r²SCAN run on cubic AlPdLi2 [F-43m] finished: formation energy = -0.52 eV per atom
r²SCAN+rVV10 run on BaAg2TiS4 [I-42m] finished: ρ = 4.64 g/cm³, energy above the lowest-energy combination of other phases = 26 meV per atom, cohesive energy = 4.47 eV per atom